When a substitutional Pt impurity at the Au site (next to 3 Au) in orthorhombic La2Au3Cu [No. 25] (1 in 12) is calculated with DFT (r2SCAN), the electronic density of states near the Fermi level (within about 0.4 eV) is 0.658 states/eV per atom.

When tetragonal Pt2AuCu9 [No. 123] is calculated with r2SCAN+SOC, the electronic density of states near the Fermi level (within about 0.4 eV) is 0.326 states/eV per atom.

We ran DFT (r2SCAN) on orthorhombic Zr5Al2Sn [No. 69] and found that its electronic density of states near the Fermi level (within about 0.4 eV) is 1.106 states/eV per atom.

We ran TASK on a neutral vacant Ti site (8-fold site) in monoclinic Ti5Te8 [No. 12] (26-atom cell) and found that its electronic density of states near the Fermi level (within about 0.4 eV) is 0.617 states/eV per atom.

When a neutral vacant Mo site (site 5 of 7) in triclinic W2Mo13 [No. 2] (30-atom cell) is calculated with r2SCAN+SOC, the electronic density of states near the Fermi level (within about 0.4 eV) is 0.597 states/eV per atom.

When neutral Cr on the Cu site (next to 12 Cu) in cubic CrCu7 [No. 225] (32-atom cell) is calculated with DFT-PBEsol, the electronic density of states near the Fermi level (within about 0.4 eV) is 0.461 states/eV per atom, the spin polarization ratio near the Fermi energy is 3.18 %, the total magnetic moment per cell is 20.16 μB and the highest spin moment of any atom is 3.251 μB.

We ran DFT-PBEsol on orthorhombic TaV2Co5 [No. 65] and found that its electronic density of states near the Fermi level (within about 0.4 eV) is 1.107 states/eV per atom and its mixing enthalpy with respect to Cmmm V3Co5 and Cmmm Ta3Co5 is 36.85 meV per atom.

When a neutral vacant Ru site in tetragonal Sr2RuRhGe2 [No. 115] (24-atom cell) is calculated with r2SCAN+D3(BJ)-ATM, the electronic density of states near the Fermi level (within about 0.4 eV) is 0.531 states/eV per atom.

We ran r2SCAN+D3(BJ) on a neutral vacant Cu site (6-fold site) in tetragonal CaCu2Zn2 [No. 139] (30-atom cell) and found that its electronic density of states near the Fermi level (within about 0.4 eV) is 0.428 states/eV per atom.

When a substitutional Cd impurity at the Sn site (site 5 of 5) in monoclinic Y2Rh3Sn5 [No. 4] (1 in 20) is calculated with r2SCAN+D3(BJ), the electronic density of states near the Fermi level (within about 0.4 eV) is 0.431 states/eV per atom.

When orthorhombic Zr2VGe6 [No. 21] is calculated with r2SCAN+SOC, the electronic density of states near the Fermi level (within about 0.4 eV) is 0.386 states/eV per atom.

When Ta3MoAsP3 [Amm2] is calculated with MGGAC, the electronic density of states near the Fermi level (within about 0.4 eV) is 0.323 states/eV per atom.

When the (100) surface of orthorhombic TiCu2 [No. 63] (7.9 Å film) is calculated with DFT (r2SCAN), the electronic density of states near the Fermi level (within about 0.4 eV) is 1.023 states/eV per atom.

We ran SG4 on B substituting for C (site 1 of 2) in Hf4C3Sb [P63/mmc] (1 in 18) (remark: doubtful) and found that its electronic density of states near the Fermi level (within about 0.4 eV) is 0.319 states/eV per atom.

When a substitutional Fe impurity at the Ni site in tetragonal CoPtNi2 [No. 123] (25% Fe) is calculated with DFT-PBEsol, the electronic density of states near the Fermi level (within about 0.4 eV) is 1.153 states/eV per atom, the spin polarization ratio near the Fermi energy is -52.16 %, the total magnetic moment per cell is 9.002 μB and the highest spin moment of any atom is 2.801 μB.

When triclinic Y2Pt2Ga2Sn [No. 1] is calculated with DFT-PBEsol, the electronic density of states near the Fermi level (within about 0.4 eV) is 0.481 states/eV per atom and the mixing enthalpy with respect to C2/m Y2Pt2Ga3 and C2/m Y2Pt2Sn3 is 1.267 meV per atom.

We ran hybrid DFT (HSE06) on a substitutional Pd impurity at the Ir site (site 3 of 4) in tetragonal Hf2ZrIr9 [No. 123] (5.56% Pd) and found that its electronic density of states near the Fermi level (within about 0.4 eV) is 0.480 states/eV per atom.

When a substitutional Ag impurity at the In site in monoclinic Mg7In [No. 12] (1 in 4) is calculated with MS-B86bl, the electronic density of states near the Fermi level (within about 0.4 eV) is 0.408 states/eV per atom.

We ran GAM on Hf2Ti2Al3 [Cmmm] and found that its electronic density of states near the Fermi level (within about 0.4 eV) is 0.589 states/eV per atom.

When hP12-WB2 is calculated with hybrid DFT (HSE06), the electronic density of states near the Fermi level (within about 0.4 eV) is 0.212 states/eV per atom.

We ran rev-vdW-DF2 on neutral Se on the Sn site (site 3 of 3) in trigonal TaSn3S7Se [No. 156] (36-atom cell) and found that its electronic density of states near the Fermi level (within about 0.4 eV) is 0.212 states/eV per atom.

When TaWMo14 [P4/mmm] is calculated with r2SCAN-L, the electronic density of states near the Fermi level (within about 0.4 eV) is 0.587 states/eV per atom.

When Pt substituting for Au in Y3Au2Al3 [P-62m] (25% Pt) is calculated with r2SCAN-L, the electronic density of states near the Fermi level (within about 0.4 eV) is 0.645 states/eV per atom.

We ran hybrid DFT (HSE06) on hexagonal TiNi2 [No. 194] and found that its electronic density of states near the Fermi level (within about 0.4 eV) is 0.793 states/eV per atom.

We ran DFT-PBEsol on orthorhombic Mg8Au3Sn2 [No. 65] and found that its electronic density of states near the Fermi level (within about 0.4 eV) is 0.314 states/eV per atom.

When a neutral vacant Lu site (8-fold site) in hexagonal Lu5Rh3 [No. 193] (32-atom cell) is calculated with DFT (r2SCAN), the electronic density of states near the Fermi level (within about 0.4 eV) is 0.580 states/eV per atom.

When a substitutional Zr impurity at the Sc site in tetragonal ScNbAs [No. 129] (1 in 8) is calculated with DFT (r2SCAN), the electronic density of states near the Fermi level (within about 0.4 eV) is 0.523 states/eV per atom.

When a substitutional Ga impurity at the Si site (site 2 of 3) in trigonal Hf2WSi3C6 [No. 156] (1 in 9) is calculated with DFT-PBEsol, the electronic density of states near the Fermi level (within about 0.4 eV) is 0.211 states/eV per atom.

We ran r2SCAN+rVV10 on Al substituting for Co in Sc3Co2Pd [P4/mmm] (1 in 8) and found that its electronic density of states near the Fermi level (within about 0.4 eV) is 0.429 states/eV per atom, its spin polarization ratio near the Fermi energy is 29.93 % and its highest spin moment of any atom is 1.358 μB.

When a neutral He interstitial in Hf4GePN2 [P-6m2] (32-atom cell) is calculated with DFT (LDA), the electronic density of states near the Fermi level (within about 0.4 eV) is 0.325 states/eV per atom.

We ran HISS on a substitutional Sb impurity at the Si site (next to 4 Hf and 4 Si) in monoclinic HfSi2 [No. 15] (1 in 20) and found that its electronic density of states near the Fermi level (within about 0.4 eV) is 0.248 states/eV per atom.

When a substitutional Cd impurity at the Mg site in tetragonal Mg2Rh2Al [No. 127] (1 in 12) is calculated with HSE03, the electronic density of states near the Fermi level (within about 0.4 eV) is 0.219 states/eV per atom.